F on O's site in amorphous In-Zn oxide (In:Zn = 1:3), mean over sites, Fermi level at the conduction band minimum, against ½F2 and ½O2
functional: HSE06 (relaxed in HSE06)
remark: a learned potential made the glass; not checked against measurements; the sites that gave a value needn't be typical; some sites trap no further electrons; some of its traps are shallow in r2SCAN, and may ionise in a larger cell
formation energy in charge state -1: 1.35 eV

H interstitial in an amorphous In-Zn mixed oxide (In:Zn = 1:1 by moles of metal), mean of 9 sites, hydroxyl O bonded to 2 In + 1 Zn, EF = E_CBM, relative to ½H2
functional: HSE06 hybrid DFT
remark: a learned potential made the glass; not checked against measurements
formation energy in charge state +1: -1.01 eV

CH3C(O)2CC(C)O adsorbed on the Mo(110) surface
functional: rev-vdW-DF2
remark: this method missed its lab check; some starts fell apart, so it may be short-lived
ΔE_form with CH4, H2O and H2 gases as the energy reference: 3.71 eV

interstitial F in amorphous InGaZnO4 of low density (5.24 g/cm³), at a site where it rests at charge -1 as a fluoride ion, with F bonded to Zn at 1.96 Å, In at 2.17 Å, Fermi level at the conduction band minimum, against ½F2
functional: r2SCAN meta-GGA
remark: a learned potential made the glass; not checked against measurements; one site in one model
formation energy in charge state -1: -3.33 eV

near-interfacial H_i defect in an a-Al2O3/a-InGaZn4O7 stack, depth of 3.9 Å in amorphous Al2O3 from interface 1, 1 O neighbor(s) in charge state +1, 2 Al neighbor(s) in charge state -1, EF = E_VBM of a-InGaZn4O7, referenced to molecular H2
functional: r2SCAN meta-GGA
remark: one site in one model; not checked against measurements
defect formation energy in charge state +1: -2.02 eV
defect formation energy in charge state 0: 2.42 eV
defect formation energy in charge state -1: 3.40 eV

CH3CHC adsorbed on the Ru(10-15) surface
functional: optB88-vdW//rev-vdW-DF2
remark: the same calculation in rev-vdW-DF2 missed its lab check
formation energy with CH4(g) and H2(g) as reference states: 1.78 eV

CF3C(O)CC(O)CF2O adsorbed on the Cu(111) surface
functional: optB88-vdW//rev-vdW-DF2
remark: the same calculation in rev-vdW-DF2 missed its lab check
formation energy relative to H2O(g), CH4(g), HF(g) and H2(g): 9.80 eV

interstitial O in amorphous In-Ga oxide (In:Ga = 2:1), at a site where it rests at charge 0 as a peroxide ion, with O bonded to In at 2.18 Å, In at 2.23 Å, In at 2.26 Å, and O bonded to In at 2.17 Å, In at 2.43 Å, In at 2.56 Å, Fermi level at the conduction band minimum, against ½O2
functional: HSE06 hybrid DFT
remark: a learned potential made the glass; not checked against measurements, and a related check on crystals missed; one site in one model
formation energy in charge state 0: 1.16 eV
formation energy in charge state -2: -0.38 eV

CH2CCHCCH2 adsorbed on the Al/Rh termination of RhAl(110)
functional: r2SCAN+rVV10//rev-vdW-DF2
remark: the same calculation in rev-vdW-DF2 missed its lab check
formation energy with CH4(g) and H2(g) as reference states: 5.95 eV

CH3C(CH3)NCCHN adsorbed on the Co/Si termination of CoSi(100)
functional: r2SCAN+rVV10//rev-vdW-DF2
remark: the same calculation in rev-vdW-DF2 missed its lab check; the slab's lower magnetic state isn't used
ΔE_form with CH4, NH3 and H2 gases as the energy reference: 5.85 eV

an interstitial O2 molecule in amorphous In-Ga-Zn oxide (In:Ga:Zn = 2:1:1), at a site beside a void where it rests at charge 0 as a triplet O2 molecule, with O bonded to no metal, and O bonded to Zn at 2.49 Å, Fermi level at the conduction band minimum, against O2 gas
functional: r2SCAN meta-GGA
remark: a learned potential made the glass; not checked against measurements, and a related check on crystals missed; without dispersion; one site in one model; includes a lasting rearrangement of the glass
formation energy in charge state -2: 0.05 eV

substitutional Cl at the O site in a-InGaZnO with In:Ga:Zn = 4:2:3, O site, pre-defect bonds 1.89/1.92 Å to Ga and 2.29/2.30 Å to In, EF = EC, vs. ½Cl2 and ½O2
functional: HSE06 hybrid DFT
remark: a learned potential made the glass; not checked against measurements; one site in one model; includes a lasting rearrangement of the glass
formation energy in charge state -1: 4.58 eV

F_O defect in a-Ga-Zn-O (Ga/Zn = 5/1), for EF at the conduction band minimum and ½F2 and ½O2 reservoirs, at the oxygen site formerly bound to gallium at 1.82, 1.84 and 1.95 Å
functional: HSE06 (relaxed in HSE06)
remark: a learned potential made the glass; not checked against measurements; one site in one model; may include the glass's own relaxation; the ion has left its site, so it's more like an interstitial near a neutral vacancy
formation energy in charge state -1: 0.27 eV

ScI adsorbed on the Al/Sc termination of Al3Sc(111)
functional: optB88-vdW//rev-vdW-DF2
remark: the same calculation in rev-vdW-DF2 missed its lab check
formation energy E_f with respect to solid scandium and gaseous HI and H2: -2.40 eV

ring-C6 adsorbed on Rh(111), ring-C6: a ring of bare carbon atoms
functional: RPBE//rev-vdW-DF2
remark: the same calculation in rev-vdW-DF2 missed its lab check
formation energy with CH4(g) and H2(g) as reference states: 12.43 eV

self-trapped holes (a peroxide at charge +2) in amorphous In-Ga oxide (In:Ga = 3:1), mean over sites at the top of the valence band, Fermi level at the conduction band minimum, against the perfect film
functional: HSE06 (relaxed in HSE06)
remark: a learned potential made the glass; not checked against measurements, and a related check on crystals missed
formation energy in charge state +2: 2.38 eV
formation energy in charge state +1: 1.64 eV